First-principles data

Q: What does LC-ωPBE-D3(BJ)/SMD//B3LYP-D4 give for Si–H bond cleavage by H2O in the Si(GeH3)(SiH3)(OH)–H cluster model of SiGe in aqueous solution (3 additional explicit water molecules, pure water, direct pathway without an adduct) (remark: this method missed its lab check)?
A: The Gibbs energy barrier at 25 °C (largest rise from the reactants or any minimum reached first) is 107.2 kJ/mol and the log10 of the Eyring rate per bond in s⁻¹ (25 °C, in pure water) is -6.0.

Q: What does r2SCAN give for Zn at the Ru(0001)/TiN(111) coincidence interface with Ti-terminated TiN (most compressed Ru site, solute density 1/1.01 nm⁻², coincidence cell 16:13, twist 13.9°, ε(TiN) = 0.3%, 0.3%) (remark: not checked against measurements; an idealized interface, with no sites tried inside the TiN)?
A: The segregation energy from a substitutional site in bulk Ru (negative if bound) is -0.25 eV.

Q: What does r²SCAN+rVV10 give for a free-standing (-201) film of 6 cation layers cut from β (C2/m) Ga2O3 (indexed on a 12.2 × 3.0 × 5.8 Å cell, 2×1 cell, with 1 NH3 taken up on each face per 45 Å² cell) (remark: not checked against measurements)?
A: The surface stress along the cell's 6.08 Å edge (positive if tensile) is 2.08 N/m, the surface stress perpendicular to the cell's 6.08 Å edge (positive if tensile) is -1.44 N/m and the magnitude of the shear surface stress along the cell's 6.08 Å edge is 0.02 N/m.

Q: What does harmonic transition-state theory on optB88-vdW//rev-vdW-DF2 give for the elementary step SiH2CH2CHCH2* → CH2CHCH2* + SiH2* on CoSi(100) with mixed Co/Si termination (remark: the same calculation in rev-vdW-DF2 missed its lab check on barriers)?
A: The log10 of the forward rate constant in s⁻¹ (200 °C) is 2.0, the log10 of the forward rate constant in s⁻¹ (300 °C) is 3.8, the log10 of the forward rate constant in s⁻¹ (400 °C) is 5.1 and the log10 of the backward rate constant in s⁻¹ (300 °C, per site at unit coverages) is 6.3.

Task: estimate the r²SCAN+rVV10//rev-vdW-DF2 result for SiH3SiH2 on Ru(0001) in the presence of preadsorbed acac (1.9 ligands/nm²) (1.59 nm² cell, acac: acetylacetonate) (remark: the same calculation in rev-vdW-DF2 missed its lab check on clean surfaces; an adsorbate has partly split; an adsorbed state may be short-lived).
Answer: formation energy (against SiH4(g) and H2(g)) -4.75 eV

Q: What does DD-r²SCAN give for the N_C–Si_C center in C in Fd-3m (most stable configuration of each charge state)?
A: The relaxation volume (charge 0) is 10.2 Å³, the slope of the formation energy with tensile biaxial strain in the (001) plane (charge 0, minimum over orientations) is -575 meV/%, the slope of the formation energy with tensile biaxial strain in the (001) plane (charge 0, maximum over orientations) is -448 meV/%, the slope of the formation energy with tensile strain under uniaxial stress along [110] (charge 0, minimum over orientations) is -375 meV/% and the slope of the formation energy with tensile strain under uniaxial stress along [110] (charge 0, maximum over orientations) is -191 meV/%.

Q: What does r²SCAN+rVV10 with HSE06 band edges give for the point defect Sn_S in molybdenite (MoS2) in P63/mmc?
A: The zero phonon line (electron capture at charge 0) is 0.79 eV, the relaxation energy (electron capture at charge 0) is 0.13 eV, the mean phonon energy (electron capture at charge 0) is 24 meV, the lower bound on the Huang Rhys factor (electron capture at charge 0) is 5.5, the classical barrier to nonradiative capture (electron capture at charge 0) is 0.80 eV and the emission width at 300 K (electron capture at charge 0) is 0.20 eV.

Task: estimate the transition-state theory on HSE06-D3(BJ)//r²SCAN+rVV10 result for the etch step (*GeH)(*Si)2SiF + HF(g) + H2O(g) → (*GeH)(*Si)SiF2 + *SiH + H2O(g) (HF breaking the Si-Si back bond, with H2O as the proton's relay) on Si0.5Ge0.5(100)-(2×1), with one H on each dimer atom (at the Si that starts bonded to F at 1.62, Si at 2.35, Si at 2.36 and Ge at 2.46 Å, whose 2.36 Å bond breaks, 1.22 nm² cell) (remark: r2SCAN+rVV10 missed its lab check on barriers; one random arrangement of the alloy).
Answer: log10 of the rate constant of crossing the barrier in s⁻¹ (from the adsorbed state, 25 °C) -9.3, log10 of the rate constant of crossing the barrier in s⁻¹ (from the adsorbed state, 250 °C) -0.7 and log10 of the rate constant of crossing the barrier in s⁻¹ (from the adsorbed state, 600 °C) 3.8

Task: estimate the rev-vdW-DF2//r²SCAN+rVV10 result for the reaction Sn* + ZrCl4(g) → [1 Zr in Sn's place]* + SnCl4(g) at a top Sn atom (originally bonded to 5 O) on bare (110) surface of rutile SnO2 (1.29 nm^2 surface supercell) (remark: not checked against measurements; sensitive to the slab's thickness).
Answer: reaction energy of the conversion -0.97 eV

Task: estimate the HSE06 result for a TiN(001)/a-HfO2/TiN(001) stack (interface-1) (remark: one small model of the interface; this method failed its lab check on electron barriers).
Answer: hole barrier from the Fermi level to the oxide's VBM 4.24 eV

Task: estimate the HSE06 + Boltzmann transport with a constant mean free path result for SrHg2 in Imma (r2SCAN-relaxed structure, a < b < c) (remark: not checked against measurements).
Answer: transverse orbital magnetoresistance Δρ/ρ (averaged over three axes, with field times mean free path at 100 T nm) 2.9 %, transverse orbital magnetoresistance Δρ/ρ (averaged over three axes, with field times mean free path at 1000 T nm) 59 %, longitudinal orbital magnetoresistance Δρ/ρ (averaged over three axes, with field times mean free path at 100 T nm) 1.2 % and longitudinal orbital magnetoresistance Δρ/ρ (averaged over three axes, with field times mean free path at 1000 T nm) 20 %

Q: What does r²SCAN+rVV10 give for the band of the antisymmetric Zr-F stretch of F bonded to three Zr (mixed with the Zr-F stretch of F bonded to two Zr; 3 modes per cell) on fluorinated monoclinic ZrO2(-111), with 18.0 F per nm² (1.3 nm² cell) (remark: such values missed their lab check in r2SCAN+rVV10)?
A: The harmonic wavenumber (intensity-weighted mean) is 512 cm-1.